First-principles data

At the PET-OMAD-S (machine-learned potential) level, a Ti4MoIr5(101) slab (space group P4/mmm) (film 8.5 angstroms in thickness) shows a surface energy γ of 2.7 J/m^2.

At the r2SCAN level, a neutral missing copper atom (v_Cu) in NiAgCu2 (space group I4/mmm) (32-atom supercell, elemental reference states) shows an energy of formation of 1.1 eV.

According to BEEF-vdW, the (11-20) surface of PtAgCu2 (space group R-3m) (5.4 Å film) (remark: doubtful: it includes the strain energy of another functional's geometry) has a surface energy γ of 1.4 J/m^2.

According to PBEsol, a neutral Br vacancy in Rb2MgCl2Br2 (space group I4/mmm) (35-atom cell) has a computed largest gap near EF of 3.465 eV and a computed HOMO-LUMO gap of 0.215 eV.

At the LDA level, Zr2Co2Au (space group P4/mbm) shows a computed band gap of 0.0 eV.

At the r2SCAN level, ScZr4In5 (space group P4/mmm) shows a volume of 22 Å3/atom.

At the PBEsol level, Ni7Cu2 (space group P-62m) shows a bulk modulus K of 211 GPa.

According to PBEsol, CsCl-type PdIn has a bulk modulus K of 138 GPa.

According to HSE06, a LaRuNiGa2(100) slab (space group P4/nmm) (film 8.7 angstroms in thickness) has a work function of 3.8 eV.

According to r²SCAN+D3(BJ)-ATM, a neutral missing sulfur atom (v_S) (next to 2 Cd, 1 Mg and 1 Zn) in MgCdZnS3 (space group Cm) (36 atoms/cell) has a computed largest gap near EF of 2.443 eV and a computed HOMO-LUMO gap of 2.443 eV.

According to PBEsol, CrNiMo2B2 (space group Pnc2) has a formation energy per atom of -0.3 eV atom⁻¹.

According to r2SCAN, a neutral copper-on-antimony antisite (Cu_Sb) (5-fold site) in BaPdCuSb2 (space group P4/nmm) (30 atoms/cell) has an average DOS within approximately ±0.4 eV of the Fermi level of 0.393 states/eV per atom.

At the r2SCAN level, chlorine on the selenium site (Cl_Se) in wurtzite magnesium selenide (on 1 of 18 sublattice sites) shows a substitutional energy of 1.8 eV.

According to HSE06, a Ti4Mo3(100) slab (space group C2/m) (film 9.5 angstroms in thickness) has an average DOS within approximately ±0.2 eV of the Fermi level of 0.836 states/eV per atom.

At the rev-vdW-DF2 level, an isolated sheet of HfTi2Te6 (space group P-31m) (layer count 2) (remark: doubtful) shows a work function of 4.9 eV.

At the HSE06 level, a LiSrP(11-20) slab (space group P63/mmc) (film 6.5 angstroms in thickness) shows a computed band gap of 1.1 eV.

At the PBEsol level, MgPdGa (space group Pnma) shows a volume of 16 Å3/atom.

At the r2SCAN level, carbon on the nitrogen site (C_N) in Sr3IrN3 (space group P63/m) (on 1 of 12 sublattice sites) shows a substitutional energy of 1.4 eV.

At the PBEsol level, Te substituting for Cl (site 2 of 3) in Hg3HfS2Cl6 (space group P21/c) (1 in 24) shows a net magnetic moment of the simulation cell (spin only) of 1 μ_B and a largest single-site spin moment (m_max) of 0.390 μ_B.

At the HSE06 level, a (110) film of CrZn4 (about 13 Å thick ({210} on the underlying cubic axes), with Cu for the outermost Zn) shows a magnetic moment per atom of 0.8 Bohr magnetons per atom.

According to HSE06, a TiRhZn(11-20) slab (space group P-3m1) (film 4.3 angstroms in thickness) (remark: doubtful: it includes the strain energy of another functional's geometry) has a surface energy γ of 1.7 J/m^2.

At the PBEsol level, Zr2Pt2AlBi (space group I-42d) shows a bulk modulus K of 137 GPa.

According to HSE06@PBE, a WZ aluminium arsenide(11-20) slab (film 18.0 angstroms in thickness) has a computed minimum direct band gap of 2.333 eV. In the lab, bulk AlAs (cubic, F-43m) shows a smallest direct gap of 2.95 eV.

According to r2SCAN, PbHgZnS3 (space group C2) has a crystal density of 6.777 g/cm³, an average nearest-neighbor distance of 2.486 angstrom, an a of 20.12 angstrom, a unit cell dimension b of 4.473 angstrom, a length of lattice vector c of 6.529 angstrom and a β (conventional cell) of 108.2 degrees.

At the PBEsol level, MnPd4Cu3Ni (space group Fmm2) (remark: doubtful: the average over energy may be far from the value at the Fermi level itself, and can even change the other way) shows an average DOS within approximately ±0.4 eV of the Fermi level of 0.807 states/eV per atom and an electron spin polarization in an energy window around EF of 0.37 %.

According to r2SCAN, a neutral As-on-In antisite in In3Ga4As7 (space group R3) (28-atom cell) has a computed largest gap near EF of 0.290 eV and a computed HOMO-LUMO gap of 0.290 eV.

According to PBEsol, Rb2MgZn2Se4 (space group C2/m) has an electron band mass of 0.18 m0.

According to DSH, CsMnBiCl6 (space group P312) has a computed largest gap near EF of 6.446 eV, a computed HOMO-LUMO gap of 6.446 eV and a largest single-site spin moment (m_max) of 4.671 μ_B.

At the MACE-MPA-0 (machine-learned potential) level, an ordered Mg0.4Cd0.6Te(100) slab (space group Imm2) (film 9.2 angstroms in thickness) shows a surface energy γ of 0.2 J/m^2.

According to HSE06, a neutral scandium-on-gallium antisite (Sc_Ga) (site 2 of 2) in Sc4PdGa3 (space group P4/mmm) (32-atom supercell, elemental reference states) (remark: doubtful: it includes the strain energy of another functional's geometry) has an energy of formation of 1.9 eV.

At the r²SCAN+rVV10 level, a CsCo3O6(010) slab (space group C2/m) (film 8.4 angstroms in thickness) shows an electron affinity of 5.3 eV.

According to HSE06, B substituting for Ge in Cu2CoGeS4 (space group I-42m) (1 in 4) (remark: not the ground state; doubtful: it includes the strain energy of another functional's geometry) has a substitutional energy of 1.0 eV.